DFT results

Q: What does PBE+D3(BJ) give for Mo4SSe7 (Pm) (uniaxial [100] strain of -2.4%)?
A: The mean atomic volume is 19 Å3/atom.

Q: What does PET-MAD-S 1.6+D3(BJ) (machine-learned potential) give for Al2NP (P-6m2) (remark: doubtful: it relaxed to a cell whose proportions differ from the given one's by over 8%)?
A: The E_f is 0.1 eV/atom.

Task: estimate the PET-OMat-S (machine-learned potential) result for the Co-Ag-Cu compound CoAg2Cu5 (P3m1) (remark: without LO-TO splitting).
Answer: maximum zone-center phonon frequency (no LO-TO splitting) 245 cm-1

Task: estimate the CHGNet 0.3.0 (machine-learned potential) result for Ni4SiGeO8 (F-43m) (-1.5% biaxial strain in the (001) plane).
Answer: strain-induced change in total energy 2.845 meV per atom and mean biaxial stress (tension positive) -3.148 GPa

Task: estimate the PBEsol+D3(BJ) result for stannite CuZn2GaSe4 (I-42m).
Answer: E_f -0.5 eV/atom

Task: estimate the DFT-r2SCAN result for ScN (scandium nitride) (P63/mmc) (initialized in the P63/mmc phase) (remark: doubtful: it includes the strain energy of another functional's geometry).
Answer: relative energy (rocksalt phase = 0) 283.3 meV per atom

Task: estimate the DFT-PBEsol result for the Au-Pd-Sn compound AuPd3Sn4 (C2/m).
Answer: mean atomic volume 21 Å3/atom

Task: estimate the PBE+D3 result for Ge3Si3N8 (R3) (remark: doubtful).
Answer: hole effective mass (harmonic mean over directions) 1.472 m0